GdOs2 [P63/mmc], (10-10) surface, 9.1 Å film by r2SCAN (remark: doubtful) → surface energy γ 2.11 J/m^2
AlGa3Sc2N6 [P2/m, monoclinic] by B1WC → calculated largest energy gap near the Fermi level 1.549 eV, calculated ε(lowest unoccupied) − ε(highest occupied) 1.549 eV
InPd3 [Pm-3m, cubic], Pb(Pd) center, sublattice concentration 1/24 by r2SCAN+SOC → D(E) averaged from about 0.4 eV below to about 0.4 eV above E_F 0.474 states/eV per atom
anticotunnite Mg2Si, Al(Si) center, sublattice concentration 1/16 by r2SCAN → unit cell dimension a 7.015 Å, b-axis length 4.192 Å, c-axis lattice parameter 8.031 Å, average of the 9 shortest interatomic distances from the doping site 2.876 Å, relative variation of the volume per atom 0.682 %
AlTlI4 [P2_1/c, monoclinic], He(i)^{0} center, simulation box of 24 atoms by HSE06 → calculated largest energy gap near the Fermi level 4.405 eV, calculated ε(lowest unoccupied) − ε(highest occupied) 4.405 eV
HgLi2Br4 [P-42m, tetragonal], In(Hg) center, sublattice concentration 1/4 by mBEEF → total spin moment per cell 1.002 μB, max. atomic spin moment m_s 0.371 μB
Ru2WTi3, (110) slab, thickness ~9 Å, Co replacing the outermost Ru atoms by PBEsol (remark: doubtful) → magnetic moment per atom 0.01 μ_B/atom
Al3Mn [I4/mmm, tetragonal], Zn(Al) center (site 1 of 2), sublattice concentration 1/27 by r2SCAN (remark: doubtful: the average over energy may be far from the value at the Fermi level itself, and can even change the other way) → D(E) averaged from about 0.4 eV below to about 0.4 eV above E_F 0.261 states/eV per atom, spin polarization around the Fermi energy 22.72 %